DFT results

| formula | case | method | remark | vacuum level of the positively polarized surface relative to the negatively polarized surface [eV] |
|---|---|---|---|---|
| unsupported (0001) nanosheet of 6 cation layers taken from the wurtzite polymorph of ZnO (P6_3mc) | (2×2) cell, NH2⁻(ads) on the (+) face, H⁺(ads) on the (−) face, 1 of each per 36 Å² | r2SCAN+rVV10 | not checked against measurements; unsure, as the film's gap is nearly or fully closed in r2SCAN+rVV10; sensitive to the arrangement of H | -3.57 |
| a free-standing (011) film of 8 cation layers cut from polar orthorhombic (Pca21) ZrO2 | polar axis c, with 4 H2O taken up on each face and 1 × (H⁺ taken off on the positive face and H⁺ added on the negative face) per 38 Å² cell | PBEsol on r2SCAN+rVV10 geometries | not checked against measurements; some molecules are loosely bound and turn easily; sensitive to the arrangement of H | 1.22 |
| a free-standing (101) film of 4 cation layers cut from polar orthorhombic (Pca21) Hf0.5Zr0.5O2 | polar axis c, Hf and Zr in alternate planes, 1×2 cell, with 1 × (O²⁻ added on the positive face and O²⁻ taken off on the negative face) per 74 Å² cell | PBEsol on r2SCAN+rVV10 geometries | not checked against measurements; it may have no barrier to the lower form; only metastable | 0.04 |